Calculated properties

According to r2SCAN meta-GGA, an O atom (neighbours Ga at 1.87 Å (which has 4 O), Ga at 1.87 Å (4 O), Ga at 2.00 Å (4 O); 4.96 Å from the defect) at an O vacancy holding one H (charge 0; as H on metal; the missing O was bonded to 1 In, 2 Ga and 1 Zn; nearest metals Ga at 1.8 Å, Zn at 2.1 Å, In at 2.3 Å, Ga at 2.5 Å and Ga at 3.5 Å) in a-InGaZnO (In:Ga:Zn = 1:4:1) (remark: not checked against measurements; a learned potential made the glass; it may ionize in a larger cell; this form is never the stable one in HSE06) has an A_iso(¹⁷O) of -131 MHz, a principal ¹⁷O HFCC (smallest in magnitude) of -124 MHz, a ¹⁷O hyperfine tensor eigenvalue of second-largest magnitude of -125 MHz and a largest-magnitude principal component of the oxygen-17 hyperfine interaction of -144 MHz.
According to r2SCAN meta-GGA, Li_Ga in monoclinic Ga₂O₃ (on Ga bonded to 4 O at 1.84 Å on average, magnetization 3 μB per cell at charge +1 and 2 μB per cell at charge 0, not the lowest-energy form at charge 0) (remark: the spin is unsure; the carrier moves to other atoms on the way, and a lower barrier may exist; from an extrapolated curve; such barriers missed their lab check, and real ones can be far lower) has a nonradiative electron capture barrier in the Marcus approximation, charge state +1 before capture of 1.57 eV.
According to HISS, Au_Si in alpha-quartz SiO₂ (P3₂21, No. 154) (net spin moment: 0 μB for charge -1, 1 μB for charge -2) (remark: a lower electronic state was found; one vibration describes it poorly; such values missed their lab check) has a Huang–Rhys factor S for relaxation in charge state -1 from the geometry of charge state -2 of 110, an effective phonon energy at charge -1, -1/-2 configuration coordinate of 19 meV, a Huang–Rhys factor S for relaxation in charge state -2 from the geometry of charge state -1 of 110, an effective phonon energy at charge -2, -1/-2 configuration coordinate of 18 meV and a FWHM at 0 K of the luminescence from hole capture by a centre of charge -2 of 0.51 eV.
At the RPBE//rev-vdW-DF2 level, H adatom overlayer on Al/Sc-terminated Al₃Sc(111) (periodic surface cell of 1.16 square nanometres) (remark: not checked against measurements) shows an adlayer formation energy per adsorbate at 23.2/nm², with gas-phase H₂ as the reference state of 0.18 eV.